formula & space group & method & remark & elastic constant C$_{44}$ [GPa] & Poisson's ratio (Voigt–Reuss–Hill average) & polycrystalline longitudinal sound velocity [km s⁻¹] & polycrystalline shear wave velocity [km s⁻¹] & elastic-constant Debye temperature T$_{D}$ [K] \\
\hline
CaMnS2 & R3m & SevenNet-0 (machine-learned potential) & not the ground state & 9.92 & 0.372 & 4.898 & 2.208 & 248.4 \\